We ran r²SCAN+rVV10 on the 180° domain wall on (010) in polar orthorhombic (Pca21) HfO2 (with the tetragonal pattern reversed and the polar layers in register, which is locally Pbca, strained across the polar axis by -1.5% along a and 0% along b) and found that its mean Hf bond length in the bulk-like region of a domain is 2.136 Å, its l_av(Hf), domain wall is 2.134 Å and its avg. Hf bond length, DW migration TS is 2.124 Å.